Computed values

[r2SCAN+rVV10] Mo2 S2 Se1 Te1 in #156, at a temperature of 300 K (remark: metallic, and in good metals electrons carry most of the heat; the lattice part leaves out scattering by electrons, so may be too high): lattice thermal conductivity κ_L in the a direction = 52 W/mK, κ_L along b = 52 W/mK, lattice thermal conductivity along the c axis = 0.73 W/mK
[r2SCAN meta-GGA] pekovite (SrSi₂B₂O₈), at a temperature of 300 K: lattice component of thermal conductivity (κ_l) = 5.4 W/mK, lattice thermal conductivity without isotope scattering = 5.5 W/mK, lattice thermal conductivity κ_L for 100 nm grains = 3.8 W/mK, phonon thermal diffusivity = 2.5 mm²/s, volumetric heat capacity at constant volume = 2.14 MJ/(m³ K), specific-heat-weighted anharmonic phonon linewidth in percent of frequency = 1.3
[r2SCAN meta-GGA] Ag1 Al1 O4 Si1 in #82, at a temperature of 300 K: lattice component of thermal conductivity (κ_l) = 4.0 W/mK, lattice thermal conductivity without isotope scattering = 4.0 W/mK, lattice thermal conductivity κ_L for 100 nm grains = 3.1 W/mK, phonon thermal diffusivity = 1.9 mm²/s, volumetric heat capacity at constant volume = 2.07 MJ/(m³ K), specific-heat-weighted anharmonic phonon linewidth in percent of frequency = 2.8
[r2SCAN meta-GGA] Lu1 O9 Ta3 in #62, at a temperature of 600 K: lattice thermal conductivity κ_L in the a direction = 2.3 W/mK, κ_L along b = 3.3 W/mK, lattice thermal conductivity along the c axis = 2.0 W/mK